Within r2SCAN+rVV10, Pm-3m Mg3NF3 (100) on R-3m Sb2Te2Se (0001) is found to have an ideal work of separation of 0.34 J m-2, a shortest interatomic distance across the interface of 3.34 Å and a dipole-induced potential shift at the interface of -0.34 eV.
I4/m CsAgO (101) on Pnma SrCaGe (101) was studied in r2SCAN+rVV10, where its ideal work of separation equals 0.65 J m-2, its shortest interatomic distance across the interface equals 2.32 Å and its dipole-induced potential shift at the interface equals -2.02 eV.